r2SCAN gives Co2Rh3Be2Al2 in No. 139 a magnetic moment of 0.0 Bohr magnetons per atom.

HSE06 gives Fe2MoO6 in No. 109 an average altermagnetic splitting ⟨ΔE⟩ from HSE06 of 0.128 eV.

r2SCAN+U predicts that LiMn2O3 in P-1 has a magnetic moment of 0.0 Bohr magnetons per atom.

r2SCAN+U predicts that Mn2GeO5 in No. 15 has an altermagnetic (AM) stabilisation energy ΔE = min(E_non-AM) − min(EAM) of -18.3 meV per magnetic atom.

r2SCAN predicts that Zr5Pt3C in No. 193 has a volume of 18 A^3/atom.

r2SCAN predicts that Mo5N4 in No. 62 has a magnetic moment of 0.0 Bohr magnetons per atom.

In the lab, In2O3 (bixbyite, Ia-3) shows a density of 7.12 g/cm³ (theoretical density from X-ray cell). In the lab, In2O3 (cubic, Ia-3) shows a cohesive energy of 2152 kJ/mol, or 4.461 eV per atom (atomization energy at 0 K). r2SCAN+rVV10 gives bixbyite indium(III) oxide (no spin) a volumetric mass density of 7.10 g/cc and a cohesive energy (E_coh) of 4.68 eV/atom.

r2SCAN gives Ti15MnC8 in R3m (remark: the magnetic order is undecided) a magnetic moment of 0.0 Bohr magnetons per atom.

r2SCAN gives MgTaO in No. 11 a volume of 12 A^3/atom.

r2SCAN predicts that Mn2Al5 in No. 194 has a ΔHf of -0.2 eV/atom.

r2SCAN+DMFT at 600 K with J = 0.73 eV gives MnV11N6H2 in No. 8 (j: 0.73, double counting: following, bands: r2scan, kelvin: 600) a spectral weight on magnetic ions normalised to the total at the poorer edge of the DMFT energy gap, assigned 0 if there is no gap or a broad band sets it of 0.00 %.

r2SCAN gives Rh2ZrO5 in No. 2 a volume of 12 A^3/atom.